DFT results

harmonic transition-state theory on RPBE//rev-vdW-DF2 gives the reaction Co(iPr-amd)2* → Co(CH3CH(CH2)NC(CH3)NCH(CH3)CH3)(iPr-amd)* + H* on Co(0001) (iPr-amd: N,N'-diisopropylacetamidinate) (remark: may be bound too weakly, as this method favours another spin; the reactant is unbound in this method, so this means little) a log10(k_1/s⁻¹), forward step, T = 200 °C of -4.3, a log10(k_1/s⁻¹), forward step, T = 300 °C of -1.6 and a log10(k_1/s⁻¹), forward step, T = 400 °C of 0.2.
HSE06 on r2SCAN geometries gives an O atom (bonded to 3 In and 1 Ga; 2.67 Å from the defect) at an O vacancy holding one H (charge -1; as H on metal; the missing O was bonded to 3 In and 1 Ga; nearest metals Ga at 1.3 Å, In at 1.7 Å, In at 2.6 Å, In at 2.6 Å and In at 3.7 Å) in amorphous In-Ga-O with In:Ga = 3:1 (remark: such values missed their lab check; a learned potential made the glass; metals trap two of the electrons, and in HSE06 such forms are almost never as stable as charge +1) a ¹⁷O quadrupole coupling C_Q (eQV_zz/h) of 3.45 MHz.
ωB97M-V//r2SCAN+rVV10 gives the reaction Al* + 3 F* + Ga(NMe2)3(g) → Al vacancy + AlF2(NMe2)(g) + GaF(NMe2)2(g) at a top Al atom (originally bonded to 5 F) on five-coordinate site of α-AlF3(01-12) (1.92 nm² cell) (remark: r2SCAN+rVV10 missed its lab check on which materials etch) an overall reaction energy, normalized per atom removed of 5.63 eV.
ωB97M-V with measured sublimation enthalpies gives the reaction Ru(dmbd)(CO)3(g) + 2 CH3CH(CH3)OH(g) → Ru(s) + 2 CH3C(CH3)O(g) + 2 CH3CCH(g) + 3 HCHO(g) (dmbd: 2,3-dimethylbutadiene) (remark: this method missed its lab check) a Δ_rH(298 K) of 5.98 eV.
PBE0-D3(BJ) predicts that the gas-phase reaction Ru(EtCp)(dmpd) + HF → Ru(dmpd)F + EtCpH (dmpd: 2,4-dimethylpentadienyl) has a magnitude of the imaginary vibrational frequency at the first-order saddle point of 904 cm-1, a d(F-H) of the breaking bond in the transition state of 1.209 angstrom, a d(Ru-C) of the breaking bond in the transition state of 2.972 angstrom, a C-H distance of the forming bond at the TS of 1.312 angstrom and a Ru-F distance of the forming bond at the TS of 2.154 angstrom.
DFT (r2SCAN) predicts that the hcp Ru(0001) / melt-quenched TiO (thickness ≈ 7 Å) / hcp Ru(0001) trilayer (the lowest in energy of 3 small samples, listed from the bottom up, close-packed rows parallel) (remark: this method missed its lab check; a learned potential made the glass) has a W_sep (rigid) at the weakest rigid cut of 4.30 J m⁻², a work of separation with relaxation, at the weakest rigid cut of 2.30 J m⁻², a rigid W_sep between the lower Ru and the TiO of 5.44 J m⁻² and a W_sep (rigid), TiO to upper Ru of 5.59 J m⁻².
ωB97M(2)//PBE0-D3(BJ) predicts that the gas-phase reaction AlCl2(OMe) → AlCl(OMe) + Cl (remark: not checked against measurements) has a bond-breaking enthalpy at 298 K of 485.1 kJ/mol.
B2GP-PLYP-D3(BJ)//ωB97X-D3(BJ) gives gaseous WSCl2 (name: dichlorosulfidotungsten) (remark: not checked against measurements; a ground state's spin is unsure) an adiabatic ionization energy of 8.13 eV, a vertical first electron affinity of 2.00 eV, an adiabatic electron affinity EA_ad of 2.04 eV and a vertical detachment energy of the anion of 2.12 eV.
DD-RSH-CAM predicts that Zn at the As position in As2 Se3 in No. 12 (on the 4i site with 6 Se neighbours at a mean 2.68 Å) (remark: this method missed its lab check) has a highest stable charge state of 0.00 e and a q_min (lowest stable charge state) of -1 e.
ωB97M-V//r2SCAN+rVV10 gives tetrakis(ethylmethylamido)hafnium adsorbed on a full inhibitor layer of acetic acid (bound by AcOH + OH* → C2H3O2* + H2O; 3.4 per nm²), less one molecule per cell, on amorphous SiO2 surface with an OH density of 4.1 nm⁻² (1.45 nm² cell) (remark: not checked against measurements; one patch of a glass that a learned potential made; the slab has a lower form) a ΔE_ads for the molecularly adsorbed state (negative = stable) of -1.02 eV.
r2SCAN+rVV10 predicts that an unsupported 8-cation-layer Hf0.5Zr0.5O2 (011) slab cleaved from the monoclinic P21/c phase (Hf and Zr in alternate planes, with 3 H2O taken up on each face per 38 Å² cell) (remark: not checked against measurements; sensitive to the arrangement of H; the k-mesh can miss a band edge) has an electron affinity (E_vac − bulk E_C), higher-E_vac face of 1.69 eV and an EA (bulk band edge, lower-vacuum-level surface) of 1.65 eV.
hybrid DFT (HSE06) gives N_O in a-InGaZnO4 (at an O site originally bonded to Zn at 1.97 Å, Ga at 2.01 Å, In at 2.11 Å, In at 2.54 Å, Fermi level at the conduction band minimum, against ½N2 and ½O2) (remark: a learned potential made the glass; not checked against measurements, and a related check on crystals missed; one site in one model) an E_f (q = +1) of 5.79 eV and an E_f (q = -1) of 4.08 eV.
r2SCAN+rVV10//rev-vdW-DF2 predicts that surface decomposition of CHOH* to HCO* + H* on the Si termination of tetragonal-phase WSi2(112) (remark: not checked against measurements; the surface itself rearranges) has an energy change of the surface reaction, each species adsorbed on its own of -0.69 eV.
DD-r2SCAN + one-dimensional multiphonon theory with HSE06 coupling predicts that an O monovacancy in N2 O1 Si2 in No. 36 (net spin 1 μB at charge +1 and 0 μB at charge 0) (remark: one charge is never the lowest (negative U); from an extrapolated curve; such values missed their lab check badly, and real capture can be far faster) has a hole capture cross-section σ_p at 300 K via direct multiphonon emission, defect charge q = 0 before capture of 5.3e-15 cm².
DFT (PBEsol) predicts that zb-Al0.67Sc0.33N:B with B on 8.33% of cation sites (stress-free, one quasi-random Al28Sc16B4N48 cell) (remark: not checked against measurements) has a total energy relative to the wurtzite structure of 111.7 meV per formula unit.
DFT (LDA) gives 2L-HfS2 (antiparallel, AbC AcB → AbC BaC sliding) (under a vertical pressure of 8 GPa, sites lettered from the bottom, anions in capitals) (remark: not checked against measurements) a shear domain-wall energy per unit length in the FK model of 1.385 eV/nm, a formation energy of a tensile domain wall within the FK model of 2.153 eV/nm and a domain wall (DW) width (tensile type, Frenkel-Kontorova estimate) of 3.52 nm.